First-principles data

At the PBE level, CuScP2Se6 [P31c] shows a formation energy of -0.5 eV/atom.
At the r2SCAN level, the cesium lead fluoride Cs2Pb3F14 [C2/m] shows a formation energy of -2.3 eV/atom.
According to r2SCAN, Ga2Al4O9 [P-3c1] has a formation energy of -2.9 eV/atom.
At the PBE level, quartz-type BAsO4 [P3121] shows a formation energy of -1.6 eV/atom.